Computed values

CoSi2 in Fm-3m, cleavage through a sheet of Pd on Co sites in the (111) plane, fluorite-type structure, 2.05 Pd per nm² or 1 per 4 primitive cells of the plane, neutral cell, cut between atomic planes 1.53 Å apart, with Si outermost on both sides; r2SCAN+rVV10 on r2SCAN geometries (remark: not checked against measurements); change in the rigid work of separation per Pd atom (from the pure crystal's) -0.63 eV; peak traction (in rigid separation, estimated at r2SCAN's peak opening) 29.8 GPa; relative change in the peak traction (from the pure crystal's, estimated at r2SCAN's peak opening) -6.4 %